Crystal  Case  Method  Remark  Shortest distance across the vacancy, Ti-Ti [Å]
N vacancy in a stack of monoclinic HfO2(010) between TiN(001) electrodes with 7.5 more O per nm²  in the interfacial atomic layer of the electrode at interface 1, 5 Ti nearest neighbours, areal density 9.4×10¹³ cm⁻²  DFT-r2SCAN  one site in one model; the defect moves or rebonds away from this site  3.03
V_N in a monoclinic-ZrO2(010) stack between TiN(001) electrodes  in the interfacial atomic layer of the electrode at interface 1, 5 Ti nearest neighbours, areal density 9.2×10¹³ cm⁻²  DFT-r2SCAN  one site in one model  3.08
C vacancy in a stack of amorphous HfO2 between Ti3AlC(001) electrodes  depth in electrode 2.0 Å (from interface 1), coordination 6 Ti, sheet density 7.2×10¹³ cm⁻²  DFT-r2SCAN  one site in one model  2.80